Calculated properties

* amorphous Ga-Zn oxide (Ga:Zn = 2:1), O atom (bonded to 2 Ga and 1 Zn; 3.03 Å from the defect) at an O vacancy holding one H (charge +1; as H on metal; the missing O was bonded to 2 Ga and 1 Zn; nearest metals Ga at 1.6 Å, Zn at 1.9 Å, Ga at 2.1 Å, Zn at 3.4 Å and Zn at 3.7 Å): HSE06 on r²SCAN geometries (remark: such values missed their lab check; a learned potential made the glass) quadrupole coupling C_Q of ¹⁷O -5.14 MHz
* indium gallium oxide (amorphous, 1 In per 2 Ga), O atom (bonded to 1 In and 2 Ga; 3.89 Å from the defect) at interstitial H (charge +1; as a hydroxyl; nearest metals Ga at 2.6 Å, Ga at 2.6 Å, Ga at 2.7 Å, Ga at 3.1 Å and In at 3.3 Å): r²SCAN (remark: such values missed their lab check; a learned potential made the glass; includes a lasting rearrangement of the glass) quadrupole coupling C_Q of ¹⁷O 5.17 MHz, field-gradient asymmetry η 0.42
* a-In2O3, O atom (bonded to 4 In; 3.27 Å from the defect) at an O vacancy (charge +2; the missing O was bonded to 4 In; nearest metals In at 2.1 Å, In at 2.1 Å, In at 2.6 Å, In at 3.0 Å and In at 3.5 Å): r²SCAN (remark: such values missed their lab check; a learned potential made the glass) quadrupole coupling C_Q of ¹⁷O 2.37 MHz, field-gradient asymmetry η 0.76
* amorphous In-Ga-Zn oxide (In:Ga:Zn = 3:1:2), O atom (bonded to 3 In and 1 Zn; 3.54 Å from the defect) at an O vacancy with one H 2.0 Å away (charge -1; as H on metal; the missing O was bonded to 3 In; the metals nearest to the vacant site are In at 1.7 Å, In at 1.7 Å, In at 2.2 Å, Ga at 3.6 Å and Ga at 3.6 Å): HSE06 on r²SCAN geometries (remark: such values missed their lab check; a learned potential made the glass; metals trap two of the electrons, and in HSE06 such forms are almost never as stable as charge +1) quadrupole coupling C_Q of ¹⁷O -1.70 MHz
* amorphous Ga-Zn oxide (Ga:Zn = 1:5), O atom (bonded to 4 Zn; 2.74 Å from the defect) at an O vacancy holding one H (charge -1; as H on metal; the missing O was bonded to 4 Zn; nearest metals Zn at 1.6 Å, Zn at 1.8 Å, Zn at 1.8 Å, Zn at 2.5 Å and Zn at 3.4 Å): r²SCAN (remark: such values missed their lab check; a learned potential made the glass; metals trap two of the electrons, and in HSE06 such forms are almost never as stable as charge +1) quadrupole coupling C_Q of ¹⁷O -2.82 MHz, field-gradient asymmetry η 0.77
* amorphous In-Ga-Zn oxide (In:Ga:Zn = 1:3:2), O atom (bonded to 1 In and 2 Ga; to 1 In, 2 Ga and 1 Zn without the defect; 2.08 Å from the defect) at an O vacancy (charge +2; the missing O was bonded to 3 Ga and 1 Zn; nearest metals Ga at 2.1 Å, Ga at 2.3 Å, Ga at 2.3 Å, Zn at 2.4 Å and Ga at 3.0 Å): r²SCAN (remark: such values missed their lab check; a learned potential made the glass) quadrupole coupling C_Q of ¹⁷O 5.47 MHz, field-gradient asymmetry η 0.52
* gallium zinc oxide (amorphous, 1 Ga per 1 Zn), O atom (bonded to 1 Ga and 2 Zn; 3.36 Å from the defect) at an O vacancy holding one H (charge +1; as H on metal; the missing O was bonded to 2 Ga and 1 Zn; nearest metals Ga at 1.8 Å, Zn at 2.1 Å, Ga at 2.8 Å, Zn at 2.9 Å and Ga at 3.2 Å): HSE06 on r²SCAN geometries (remark: such values missed their lab check; a learned potential made the glass) quadrupole coupling C_Q of ¹⁷O 5.55 MHz
* In-Ga-Zn oxide (amorphous, 1:4:1 metal atomic ratio), O atom (bonded to 1 In and 2 Ga; 3.64 Å from the defect) at interstitial H (charge +1; as a hydroxyl; nearest metals Ga at 2.5 Å, Ga at 2.5 Å, Ga at 2.8 Å, Ga at 2.8 Å and In at 3.0 Å): r²SCAN (remark: such values missed their lab check; a learned potential made the glass) quadrupole coupling C_Q of ¹⁷O 4.75 MHz, field-gradient asymmetry η 0.17
* In-Ga-Zn oxide (amorphous, 4:1:1 metal atomic ratio), O atom (bonded to 3 In and 1 Zn; 3.29 Å from the defect) at an O vacancy with one H 2.5 Å away (charge -1; as H on metal; the missing O was bonded to 4 In; the metals nearest to the vacant site are In at 1.9 Å, In at 2.0 Å, In at 2.0 Å, In at 2.4 Å and In at 3.7 Å): LAK on r²SCAN geometries (remark: such values missed their lab check; a learned potential made the glass; the structure isn't a minimum in HSE06; it may ionize in a larger cell; metals trap two of the electrons, and in HSE06 such forms are almost never as stable as charge +1; includes a lasting rearrangement of the glass) quadrupole coupling C_Q of ¹⁷O 2.89 MHz
* In-Ga-Zn oxide (amorphous, 2:1:1 metal atomic ratio), O atom (bonded to 3 In and 1 Ga; 3.00 Å from the defect) at an O vacancy holding one H (charge -1; as H on metal; the missing O was bonded to 1 In, 2 Ga and 1 Zn; nearest metals Ga at 1.6 Å, Ga at 1.6 Å, Zn at 2.1 Å, In at 2.1 Å and In at 3.7 Å): r²SCAN (remark: such values missed their lab check; a learned potential made the glass; it may ionize in a larger cell; metals trap two of the electrons, and in HSE06 such forms are almost never as stable as charge +1) quadrupole coupling C_Q of ¹⁷O -1.46 MHz, field-gradient asymmetry η 0.65
* indium gallium oxide (amorphous, 1 In per 5 Ga), O atom (bonded to 3 Ga at 1.82 to 1.89 Å) (the higher in coupling of 2 such), quenched, defect-free, sample ID 8: HSE06 on r²SCAN geometries (remark: such values missed their lab check; a learned potential made the glass) quadrupole coupling C_Q of ¹⁷O 6.27 MHz
* amorphous In-Ga-Zn oxide (In:Ga:Zn = 2:1:3), O atom (bonded to 2 In and 1 Zn; 3.30 Å from the defect) at an O vacancy (charge +2; the missing O was bonded to 2 In and 2 Zn; nearest metals In at 2.4 Å, In at 2.4 Å, Zn at 2.6 Å, Zn at 3.4 Å and Zn at 3.5 Å): r²SCAN (remark: such values missed their lab check; a learned potential made the glass) quadrupole coupling C_Q of ¹⁷O 5.30 MHz, field-gradient asymmetry η 0.54
* In-Ga-Zn oxide (amorphous, 1:3:6 metal atomic ratio), O atom (bonded to 1 Ga and 2 Zn; 2.56 Å from the defect) at an O vacancy holding one H (charge -1; as H on metal; the missing O was bonded to 2 Ga and 1 Zn; nearest metals Ga at 1.7 Å, Zn at 1.9 Å, Ga at 2.5 Å, Zn at 3.2 Å and Ga at 3.3 Å): HSE06 on r²SCAN geometries (remark: such values missed their lab check; a learned potential made the glass; it may ionize in a larger cell; metals trap two of the electrons, and in HSE06 such forms are almost never as stable as charge +1; the sign means little, as η is near 1) quadrupole coupling C_Q of ¹⁷O -3.31 MHz
* In-Ga-Zn oxide (amorphous, 2:3:1 metal atomic ratio), O atom (bonded to 2 In and 2 Ga at 1.91 to 2.26 Å), quenched, defect-free, sample ID 4: HSE06 on r²SCAN geometries (remark: such values missed their lab check; a learned potential made the glass) quadrupole coupling C_Q of ¹⁷O 2.75 MHz
* gallium zinc oxide (amorphous, 5 Ga per 1 Zn), O atom (bonded to 3 Ga; 2.66 Å from the defect) at an O vacancy with one H 2.1 Å away (charge -1; as H on metal; the missing O was bonded to 3 Ga; the metals nearest to the vacant site are Ga at 1.5 Å, Ga at 1.7 Å, Ga at 2.5 Å, Ga at 3.5 Å and Zn at 3.5 Å): HSE06 on r²SCAN geometries (remark: such values missed their lab check; a learned potential made the glass; metals trap two of the electrons) quadrupole coupling C_Q of ¹⁷O 5.08 MHz
* indium zinc oxide (amorphous, 5 In per 1 Zn), O atom (bonded to 1 In and 3 Zn; 2.51 Å from the defect) at an O vacancy holding two H (charge 0; as two H on metals; the missing O was bonded to 2 In and 1 Zn; nearest metals Zn at 2.0 Å, In at 2.2 Å, In at 2.5 Å, Zn at 2.7 Å and In at 3.5 Å): LAK on r²SCAN geometries (remark: such values missed their lab check; a learned potential made the glass; includes a lasting rearrangement of the glass) quadrupole coupling C_Q of ¹⁷O 1.04 MHz